Relaxed structures from a DFT study of the reaction SiHCl3* → SiHCl2* + Cl* on Si-terminated MnP-type RhSi(011) (axes b < a < c) precovered with 7.6 Cl per nm²

They can include metastable forms and reference structures, such as a clean host or a free molecule. Learned potentials proposed many of the starting structures, and made any amorphous part.

A slab (Cl12Rh48Si48), relaxed in rev-vdW-DF2 with the first 48 atoms held:
108
Lattice="13.2151 0 0 -5.5688 11.9845 0 0 0 25" pbc="T T F"
Si 12.645 1.027 6
Si 5.431 1.414 6
Si 7.949 4.023 6
Si 0.735 4.41 6
Si 3.253 7.019 6
Si 9.255 7.406 6
Si -1.443 10.016 6
Si 4.559 10.403 6
Rh 10.353 0.718 6.726
Rh 1.421 2.201 6.726
Rh 5.657 3.714 6.726
Rh 9.94 5.197 6.726
Rh 0.961 6.71 6.726
Rh 5.244 8.194 6.726
Rh -3.735 9.707 6.726
Rh 0.548 11.19 6.726
Rh 3.475 0.243 6.992
Rh 7.711 1.756 6.992
Rh -1.221 3.239 6.992
Rh 3.015 4.752 6.992
Rh 7.298 6.235 6.992
Rh -1.681 7.748 6.992
Rh 2.602 9.231 6.992
Rh 6.838 10.744 6.992
Si 3.701 2.543 7.718
Si 9.702 2.93 7.718
Si -0.995 5.539 7.718
Si 5.006 5.926 7.718
Si 7.524 8.535 7.718
Si 0.31 8.922 7.718
Si 2.828 11.531 7.718
Si -4.386 11.918 7.718
Si 0.161 2.173 8.795
Si 6.162 2.559 8.795
Si 8.68 5.169 8.795
Si 1.466 5.556 8.795
Si 3.984 8.165 8.795
Si -3.23 8.552 8.795
Si -0.712 11.161 8.795
Si 5.289 11.548 8.795
Rh 6.848 0.35 9.521
Rh 11.084 1.863 9.521
Rh 2.152 3.346 9.521
Rh 6.388 4.859 9.521
Rh -2.544 6.343 9.521
Rh 1.692 7.856 9.521
Rh 5.975 9.339 9.521
Rh -3.004 10.852 9.521
Rh 8.441 2.935 9.713
Rh 3.74 5.937 9.717
Rh 8.072 7.41 9.739
Rh 3.375 10.399 9.739
Rh 4.228 1.384 9.754
Rh -0.47 4.389 9.758
Rh -0.947 8.93 9.796
Rh 7.575 11.921 9.781
Si 9.112 0.724 10.463
Si 1.958 1.086 10.51
Si 4.411 3.73 10.472
Si 10.463 4.066 10.495
Si -0.284 6.716 10.519
Si 5.778 7.055 10.48
Si 8.228 9.706 10.523
Si 1.09 10.068 10.496
Si 11.64 0.79 11.59
Si -2.458 9.803 11.613
Si 5.671 0.427 11.654
Si 0.995 3.472 11.656
Si 6.974 3.8 11.693
Si 9.468 6.407 11.653
Si 2.272 6.829 11.719
Si 4.746 9.359 11.654
Rh 7.707 1.569 12.158
Rh 3.036 4.598 12.214
Rh 7.154 6.134 12.186
Rh 2.428 9.184 12.228
Rh 3.339 0.134 12.3
Rh -1.333 3.099 12.26
Rh -1.752 7.594 12.334
Rh 6.747 10.556 12.282
Rh 5.005 2.607 12.399
Rh 9.252 4.143 12.447
Rh 4.548 7.123 12.448
Rh 0.678 1.151 12.46
Rh 0.294 5.631 12.454
Rh 8.824 8.627 12.519
Rh -0.205 10.144 12.483
Rh 4.146 11.619 12.481
Si 9.783 1.953 13.308
Si 2.745 2.363 13.262
Si 5.243 4.907 13.266
Si -1.956 5.253 13.298
Si 0.554 7.958 13.294
Si 6.574 8.178 13.343
Si -4.286 10.976 13.345
Si 1.88 11.322 13.309
Cl -0.53 2.104 14.358
Cl -2.991 7.97 14.421
Cl 5.473 10.913 14.385
Cl -1.342 11.17 14.387
Cl 9.545 2.163 15.35
Cl 2.717 2.48 15.324
Cl 5.597 4.646 15.289
Cl 0.858 7.763 15.331
Cl -1.774 5.15 15.357
Cl 6.545 8.054 15.406
Cl -4.398 11.001 15.407
Cl 1.813 11.415 15.37
